First-principles data

molecule of O2 occupying an interstice of a low-density amorphous InGaZnO4 network (mass density 4.75 g/cm³), at a site beside a void where it rests at charge 0 as a triplet O2 molecule, with O bonded to no metal, and O bonded to no metal by HISS (remark: a learned potential made the glass; not checked against measurements, and a related check on crystals missed; one site in one model) => effective correlation energy U 0.97 eV
low quartz (SiO2), substitutional C impurity at the O site paired with a substitutional Ge impurity at the Si site, charge -1, spin 1/2, about C1 symmetry, nucleus: O with 1 Si at 1.59 Å and 1 Ge at 1.78 Å, 3.01 Å from the atom with the most spin by HSE06 => isotropic hyperfine interaction with the oxygen-17 nucleus -15.2 MHz, anisotropic part b of the ¹⁷O hyperfine interaction (A∥ = a_iso + 2b) -3.13 MHz, ¹⁷O nuclear quadrupole coupling e²Qq/h -5.72 MHz, quadrupolar asymmetry parameter η_Q 0.44, site spin magnetisation (Voronoi-cell integration) 0.020 electrons, l = 0 projected spin population in the atom's PAW sphere 0.002 electrons
C2H4 on Si(100)-(2×1) where every dimer carries one NH2 on one atom and one H on the other, the NH2 always on the same side of the row, coverage 0.85 per nm², intact by rev-vdW-DF2//r²SCAN+rVV10 (remark: not checked against measurements; at best metastable, as a reacted form is lower in r2SCAN+rVV10) => E_ad (negative values indicate attraction to the surface) -0.18 eV
beta-Si3N4, substitutional C impurity at the N site paired with a N monovacancy, charge 0, Cs symmetry, local vibrational mode: the only one, mainly a stretch of Si-C by HSE06 at r²SCAN's lattice => harmonic vibrational frequency 1221 cm-1
GaAs:Se (F-43m, [Se] = 1.4×10²¹ cm⁻³, 6.25% of the As sublattice), periodic array of neutral dopants, at the undoped r2SCAN lattice, no spin-orbit coupling by TASK on r²SCAN geometries (remark: the same calculation in HSE06 missed its lab check) => theoretical energy gap change due to doping, between the band edges of host character -0.039 eV
O-site N dopant in amorphous InGaZnO (In/Ga/Zn = 1/1/2), at an O site originally bonded to Ga at 1.83 Å, Zn at 1.95 Å, Zn at 1.97 Å, Zn at 2.05 Å, Fermi level at the conduction band minimum, against ½N2 and ½O2 by r2SCAN (remark: a learned potential made the glass; not checked against measurements, and a related check on crystals missed; one site in one model; the holes would rather be in the valence band) => defect formation energy E^f[X^q] for q = +1 6.28 eV
4H-SiC (#186), Si monovacancy paired with O in an interstitial position, 4H polytype, charge +1, spin 1/2, on the hexagonal site of Si, about Cs symmetry, nucleus: O with 3 C at 1.65 to 1.66 Å, part of the defect, 2.6 Å from the atom with the most spin by HSE06 (remark: a lower, rearranged state exists) => atomic p spin population ρ_p (PAW sphere) 0.016 electrons
H2O on unpassivated, bare Cu(111), coverage 1.14 per nm², intact by r²SCAN+rVV10 => slab deformation energy 0.03 eV, adsorbate contribution to the deformation energy 0.00 eV, adsorbate-slab interaction energy, excluding deformation energies -0.46 eV, nonlocal correlation contribution to the adsorption energy (dispersion) -0.13 eV, ΔZPE of adsorption 0.06 eV, highest harmonic vibrational frequency of the adsorbate 3800 cm-1
polar orthorhombic (Pca21) ZrO2 with Be on 9.38% of the cation sites and compensating vacancies on 4.69% of the O sites, stress-free, one quasi-random Zr29Be3O61 cell, uniform polarization reversal through the tetragonal structure by r²SCAN+rVV10 (remark: not checked against measurements; a more distorted form of the stress-free polar phase is lower; the tetragonal structure is distorted; the reversed state isn't stable) => barrier to reach the tetragonal phase 11.4 meV per formula unit
β-ZrF4(100), ligand transfer F* + AlCl3 → Cl* + AlFCl2, which hands Cl to a top Zr atom (originally bonded to 6 F), 1.54 nm² cell by r²SCAN+rVV10 => zero-point energy contribution to the activation energy from the adsorbed state -0.01 eV, ZPE correction to E_TS (referenced to separated reactants) 0.06 eV, zero-point energy change upon adsorption prior to reaction 0.07 eV, ZPE(separated products) − ZPE(separated reactants) 0.00 eV
an isolated pair of neutral Ti and Cd atoms, lowest electronic state found, head-on collision, by centre-of-mass energy by scalar-relativistic r²SCAN (remark: not checked against measurements; r2SCAN's free Ti atom has a configuration that isn't the lowest in CCSD(T)) => closest-approach distance at 1 eV 2.175 Å, closest-approach distance at 3 eV 1.967 Å, closest-approach distance at 10 eV 1.672 Å, closest-approach distance at 30 eV 1.386 Å, closest-approach distance at 100 eV 1.078 Å
a free-standing (001) film of 6 cation layers cut from monoclinic (P21/c) HfO2, at +3% biaxial strain, bare by r²SCAN+rVV10 (remark: not checked against measurements) => average bond length in cation layer 1 from the surface (averaged over both surfaces) 2.048 Å, average bond length in cation layer 2 from the surface (averaged over both surfaces) 2.106 Å, average bond length in cation layer 3 from the surface (averaged over both surfaces) 2.131 Å
Σ7 (321)[-111] symmetric tilt grain boundary in bcc Mo, pulled along its normal at 0 K with the lateral lattice held, 30-site bicrystal 2.7 Å across at its narrowest with boundaries 13 Å apart, 450 eV cutoff, strain counted from the clean bicrystal's length, tension positive by PBEsol => normal stress at 12% elongation 21.9 GPa
CCHCH(O)CHCCC* → CCHCH(O)CHCC* + C* on Ru(10-11) by harmonic transition-state theory on r²SCAN+rVV10//rev-vdW-DF2 (remark: the same calculation in rev-vdW-DF2 missed its lab check on barriers) => log10 k_f(200 °C) in s⁻¹ -1.2, log10 k_f(300 °C) in s⁻¹ 1.3, log10 k_f(400 °C) in s⁻¹ 3.1, log10 k_b (s⁻¹ per site, unit coverages) at 300 °C -6.8
reaction Ti(CH3)2Cp2(g) + 17/2 [AlH(CH3)2]2(g) → Al3Ti(s) + 2 AlCp(g) + 12 Al(CH3)3(g) + 17/2 H2(g) by ωB97M(2) with measured sublimation enthalpies and rev-vdW-DF2's formation energy of the solid (remark: the same calculation in ωB97M-V missed its lab check) => 298 K reaction enthalpy 6.80 eV
WSi2 (#139), C11b structure, in tension along [100], other stresses relaxed by RPBE (remark: past the first instability in r2SCAN) => true axial stress σ_t under 13.8% tensile strain 33.5 GPa, true axial stress σ_t under 15% tensile strain 33.5 GPa, true axial stress σ_t under 16.2% tensile strain 32.7 GPa, true axial stress σ_t under 17.5% tensile strain 30.0 GPa
bare bixbyite Y2O3(111), reaction YCl3* + PMe3(g) → YCl3(PMe3)* at a top Y atom (originally bonded to 5 O), 1.94 nm² cell by RPBE//r²SCAN+rVV10 (remark: not checked against measurements; a state may be metastable) => reaction energy of ligand uptake -0.31 eV
the reactant complex of the gas-phase protolysis TaF5 + N2H4 → Ta(NH2NH)F4 + HF, singlet by r²SCAN-D4//ωB97X-D3(BJ) (remark: not checked against measurements) => ΔH(298 K) relative to separated reactants -136.6 kJ/mol
Li_i in amorphous Si4O5N2, charge +1, mean over cells by RPA on r²SCAN's orbitals (remark: not checked against measurements; a learned potential made the glass; from 1 of 2 cells) => barrier change versus r2SCAN for 10 Å migration from the most stable site -0.02 eV
AlN, layered hexagonal, buckling suppressed by constraint, B dopant on 4.17% of cation sites, clamped to the wurtzite phase's (0001) plane at -1% biaxial strain, one quasi-random Al46B2N48 cell by HSE06 on r²SCAN+rVV10 geometries (remark: not checked against measurements) => valence band maximum relative to that of the wurtzite film, aligned at the anions 1.35 eV, conduction-band edge referenced to that of the wurtzite film, with anion-site alignment 0.41 eV
reaction in water in which ethaneperoxoic acid oxidizes the germanium cluster model Ge(GeH3)2F-H at its Ge–H bond, 3 further explicit waters, etchant at 1 mol/L, multistep oxidation by ωB97M-V/C-PCM//B3LYP-D4 (remark: this method missed its lab check) => Gibbs free energy of the reactant complex relative to the separated reactants at 25 °C 38.9 kJ/mol, Gibbs free energy of the intermediate (adduct) relative to the separated reactants at 25 °C 26.8 kJ/mol, Gibbs free energy change from the separated reactants to the product complex at 25 °C -352.6 kJ/mol
a-InZnO (In:Zn = 1:3), O atom (bonded to 4 Zn; 3.34 Å from the defect) (the lower in coupling of 2 such) at an O vacancy (charge 0; the missing O was bonded to 1 In and 3 Zn; nearest metals Zn at 1.7 Å, Zn at 1.8 Å, In at 2.0 Å, Zn at 2.4 Å and In at 3.3 Å) by LAK on r²SCAN geometries (remark: such values missed their lab check; a learned potential made the glass; the sign means little, as η is near 1) => C_Q (e²qQ/h) of ¹⁷O 1.16 MHz
WF5(NCO) → WF5 + NCO (gas phase) by r²SCAN-D4//ωB97X-D3(BJ) (remark: not checked against measurements) => bond strength (BDE, 0 K) 4.05 eV
F-terminated α-Al2O3(0001) (15.3 F/nm²), reaction Al* + 3 F* + Al(CH3)3(g) → Al vacancy + AlF2(CH3)(g) + AlF(CH3)2(g) at a top Al atom (originally bonded to 3 O and 3 F), 1.37 nm² cell by rev-vdW-DF2//r²SCAN+rVV10 (remark: r2SCAN+rVV10 missed its lab check on which materials etch) => overall reaction energy per removed atom 3.57 eV